Calculated properties

Tl3SiTe3 (P-1) by r²SCAN+rVV10 -> calculated energy band gap 1.20 eV
monoclinic SrCa(O2)2 (C2) by HSE06 -> calculated energy band gap 5.08 eV
monoclinic Cu2Ga2Te3S (C2) by HSE06 -> calculated energy band gap 1.48 eV
NiAs-type CuSn by r2SCAN -> calculated energy band gap 0.00 eV
triclinic strontium gallium oxide (Sr3Ga4O9) (P-1) by HSE06 -> calculated energy band gap 4.64 eV
rhombohedral potassium sodium chloride (KNaCl2) (R-3m) by HSE06 -> calculated energy band gap 6.54 eV
α-BeH2 (Ibam) by r²SCAN+rVV10 -> calculated energy band gap 5.89 eV
LiFeAlH6 (P63) by HSE06 -> calculated energy band gap 3.50 eV
GaAl7N8 (Cm) by DD-RSH-CAM with spin-orbit coupling -> calculated energy band gap 6.05 eV
Ca12Be17O29 (F-43m) by HSE06 -> calculated energy band gap 5.05 eV
monoclinic silver nickel fluoride (Ag2NiF4) (P2_1/c) by HSE06 -> calculated energy band gap 2.63 eV
monoclinic Sc2GeTe4 (C2/m) by HSE06 -> calculated energy band gap 1.46 eV
tetragonal silver gallium aluminum sulfide (Ag2GaAlS4) (I-4) by HSE06 -> calculated energy band gap 2.70 eV
tetragonal NbPt6Ga intermetallic (P4/mmm) by r2SCAN -> calculated energy band gap 0.00 eV
Cu2BeGeSe4 (I-4) by HSE06 -> calculated energy band gap 1.36 eV
RaMn2As2 (I4/mmm) by r2SCAN -> calculated energy band gap 0.75 eV